Computed values

1. Ta(NH)Br3* → TaBr3* + NH* on TaN(10-11) (ε phase, N-term.): RPBE//rev-vdW-DF2 (remark: the saddle has no imaginary mode on a rigid slab; the barrier may be too low, as DFT didn't follow the whole path) E_a from the adsorbed reactant 0.40 eV
2. reaction Rh(acac)(CO)2* → Rh(acac)(CO)* + CO* on Rh(111) precovered with 3.8 NH per nm², 1.57 nm² cell, acac: acetylacetonate: optB88-vdW//rev-vdW-DF2 (remark: the same calculation in rev-vdW-DF2 missed its lab check on clean surfaces' barriers) E_a from the adsorbed reactant 0.40 eV, transition-state level on the energy profile, with the gas-phase reactant as zero -2.51 eV, change in apparent activation energy relative to the clean surface, both measured from the gas phase 0.51 eV
3. reaction SiOC(CH3)(CHC(CH3)(O))* → acac* + Si* on Si-terminated MnP-type RhSi(011) (axes b < a < c), acac: acetylacetonate: rev-vdW-DF2 (remark: this method missed its lab check) E_a from the adsorbed reactant 0.88 eV
4. elementary step SiHCH3* + * → SiCH3* + H* on Mo3Si(110) with Si termination: optB88-vdW//rev-vdW-DF2 (remark: the same calculation in rev-vdW-DF2 missed its lab check; the top lies below the separated reactants or products) E_a from the adsorbed reactant 0.22 eV
5. the reaction Ta(Cp)* → Ta(cyclo[CCHCHCHCH])* + H* on Al-terminated Al3Ta(110): optB88-vdW//rev-vdW-DF2 (remark: the same calculation in rev-vdW-DF2 missed its lab check) E_a from the adsorbed reactant 1.80 eV
6. Al–CH3 bond cleavage in adsorbed Al(CH3) to give adsorbed fragments on Mo(110): r2SCAN+rVV10//rev-vdW-DF2 (remark: the same calculation in rev-vdW-DF2 missed its lab check; the saddle is mainly another motion than the bond's breaking) E_a from the adsorbed reactant 0.69 eV
7. reaction SiC* → C* + Si* on Si-terminated tetragonal WSi2(112): rev-vdW-DF2 (remark: this method missed its lab check; the surface itself rearranges) E_a from the adsorbed reactant 1.07 eV
8. dissociation of adsorbed SiHCl into adsorbed SiH and adsorbed Cl on the Ru/Si-terminated (110) surface of CsCl-type RuSi: optB88-vdW//rev-vdW-DF2 (remark: the same calculation in rev-vdW-DF2 missed its lab check; the saddle has no imaginary mode on a rigid slab; the top lies below the separated reactants or products) E_a from the adsorbed reactant 0.60 eV
9. decomposition of chemisorbed or physisorbed CH3NCH to surface-bound CH2NCH and H on Al/Ir-terminated IrAl(110): r2SCAN+rVV10//rev-vdW-DF2 (remark: the same calculation in rev-vdW-DF2 missed its lab check) E_a from the adsorbed reactant 1.12 eV
10. surface reaction cyclo[CH(SiI)CHCHCHCH](ads) → cyclo[CH(Si)CHCHCHCH](ads) + I(ads) on CoSi(100) with mixed Co/Si termination: optB88-vdW//rev-vdW-DF2 (remark: the same calculation in rev-vdW-DF2 missed its lab check) E_a from the adsorbed reactant 0.70 eV
11. the reaction cyclo[C(CH3)(SiI3)CHCHCHCH]* → cyclo[C(CH3)(SiI2)CHCHCHCH]* + I* on Si-terminated PtSi(011) (axes b < a < c): optB88-vdW//rev-vdW-DF2 (remark: the same calculation in rev-vdW-DF2 missed its lab check) E_a from the adsorbed reactant 0.50 eV, transition-state level on the energy profile, with the gas-phase reactant as zero -1.40 eV
12. dissociation of adsorbed CH3CH(CH3)CHC(CH3)CH3 into adsorbed CH3C(CH3)CHC(CH3)CH3 and H on Ru(10-11): rev-vdW-DF2 (remark: this method missed its lab check) E_a from the adsorbed reactant 0.19 eV, transition-state level on the energy profile, with the gas-phase reactant as zero -1.31 eV
13. reaction Al(N(CH3)2)(acac)* → Al(acac)* + N(CH3)2* on Al-terminated RuAl(100), acac: acetylacetonate: rev-vdW-DF2 (remark: this method missed its lab check) E_a from the adsorbed reactant 1.23 eV
14. reaction Ir(acac)(CO)* → Ir(acac)* + CO* on Ir(211), acac: acetylacetonate: optB88-vdW//rev-vdW-DF2 (remark: the same calculation in rev-vdW-DF2 missed its lab check) E_a from the adsorbed reactant 0.16 eV
15. the reaction cyclo[CH(O)CH2CH2CHCHCH2CH2CH]* → cyclo[C(O)CH2CH2CHCHCH2CH2CH]* + H* on Cu(111): optB88-vdW//rev-vdW-DF2 (remark: the same calculation in rev-vdW-DF2 missed its lab check) E_a from the adsorbed reactant 0.79 eV
16. elementary step SiClI2* + * → SiClI* + I* on NiSi2(111) with Si termination: rev-vdW-DF2 (remark: this method missed its lab check) E_a from the adsorbed reactant 0.52 eV
17. MoO(HCl)(NH)* → MoO(NH)* + HCl* on the Mo/N-terminated β-Mo2N(001) surface: optB88-vdW//rev-vdW-DF2 (remark: the same calculation in rev-vdW-DF2 missed its lab check; the barrier may be far too high, as the path may not begin at the reactant's lowest pose; only an estimate, as no saddle converged) E_a from the adsorbed reactant 0.93 eV
18. bond scission of adsorbed CH3NCH that gives CH3N* and CH* on the Si-terminated (111) surface of CoSi2: optB88-vdW//rev-vdW-DF2 (remark: the same calculation in rev-vdW-DF2 missed its lab check) E_a from the adsorbed reactant 1.43 eV
19. oxygen loss from adsorbed CO2 (CO2* → CO* + O*) on the Mo/Si-terminated (110) slab of tetragonal MoSi2: r2SCAN+rVV10//rev-vdW-DF2 (remark: the same calculation in rev-vdW-DF2 missed its lab check) E_a from the adsorbed reactant 0.36 eV, transition-state level on the energy profile, with the gas-phase reactant as zero -0.76 eV
20. the reaction CHCHC* → C2H2* + C* on Ni/Si-terminated NiSi(010) (axes b < a < c): RPBE//rev-vdW-DF2 (remark: the barrier may be too low, as DFT didn't follow the whole path) E_a from the adsorbed reactant 1.32 eV
21. the reaction cyclo[CH(SiI2)CHCHCHCH]* → (Cp)* + SiI2* on Si-terminated TaSi2(10-12): RPBE//rev-vdW-DF2 E_a from the adsorbed reactant 0.94 eV
22. elementary step TiBr2* + * → TiBr* + Br* on Al3Ti(110) with Al termination: optB88-vdW//rev-vdW-DF2 (remark: the same calculation in rev-vdW-DF2 missed its lab check; the program warned about an electronic state) E_a from the adsorbed reactant 0.72 eV
23. elementary step SiH3Br* + * → SiH2Br* + H* on Mo5Si3(110) with Si termination: rev-vdW-DF2 (remark: this method missed its lab check; the barrier may be too low, as DFT didn't follow the whole path; it probably has a faster way to split) E_a from the adsorbed reactant 0.00 eV, transition-state level on the energy profile, with the gas-phase reactant as zero -1.34 eV
24. the reaction Hf(CH3)2(Cp)* → Hf(CH3)(Cp)* + CH3* on Si-terminated HfSi(210) (axes b < c < a): RPBE//rev-vdW-DF2 E_a from the adsorbed reactant 0.86 eV